Computed values

Calculations on the Cu monomer on Co(0001) with a quarter of the first-layer atoms replaced by Ag with transition-state theory on RPBE (remark: not checked against measurements; the added element's arrangement is assumed) yield a rate per path of hopping in the easiest direction (25 °C) of 470000 s⁻¹, a rate per path of hopping in the easiest direction (100 °C) of 1e+07 s⁻¹, a rate per path of hopping in the easiest direction (250 °C) of 3.4e+08 s⁻¹ and a rate per path of hopping in the easiest direction (400 °C) of 2.4e+09 s⁻¹.
With transition-state theory on PBEsol with r2SCAN+rVV10's prefactor, we obtain for the Co monomer on Ta(110) with a quarter of the first-layer atoms replaced by In (remark: not checked against measurements; functionals disagree on its spin; the added element's arrangement is assumed) a rate per path of hopping in the easiest direction (25 °C) of 1.4e-12 s⁻¹, a rate per path of hopping in the easiest direction (100 °C) of 1.1e-07 s⁻¹, a rate per path of hopping in the easiest direction (250 °C) of 0.044 s⁻¹ and a rate per path of hopping in the easiest direction (400 °C) of 56 s⁻¹.
With transition-state theory on r2SCAN+rVV10 with rev-vdW-DF2's prefactor, we obtain for a Pt monomer on the bare TiN(111) surface with Ti termination (remark: this method missed its lab check on barriers; the program warned about an electronic state; the slab's magnetism may be an artefact) a rate per path of hopping in the easiest direction (25 °C) of 3.7e+07 s⁻¹, a rate per path of hopping in the easiest direction (100 °C) of 3.1e+08 s⁻¹, a rate per path of hopping in the easiest direction (250 °C) of 3.5e+09 s⁻¹ and a rate per path of hopping in the easiest direction (400 °C) of 1.3e+10 s⁻¹.
Calculations on one Ru adatom on strained Cu(110) (εxx = εyy = +3%) with transition-state theory on r2SCAN+rVV10 (remark: not checked against measurements; the adatom is metastable, as it's lower once it enters or rearranges the surface) yield a rate per path of hopping in the easiest direction (25 °C) of 89000 s⁻¹, a rate per path of hopping in the easiest direction (100 °C) of 2.8e+06 s⁻¹, a rate per path of hopping in the easiest direction (250 °C) of 1.4e+08 s⁻¹ and a rate per path of hopping in the easiest direction (400 °C) of 1.2e+09 s⁻¹.